At the GGA-PBE level, PbMn2GeO6 (space group P4mm) shows a magnetic moment of 0.6 μB/atom.
According to GFN1-xTB (tight binding), ordered MoS1.5Se0.5 (space group P3m1) (ε_[1-100] = +3%, uniaxial) (remark: doubtful: it relaxed to a cell whose proportions differ from the given one's by over 8%) has an energy relative to the unstrained cell of 6.304 meV/atom and a uniaxial stress, positive in tension of 3.552 GPa.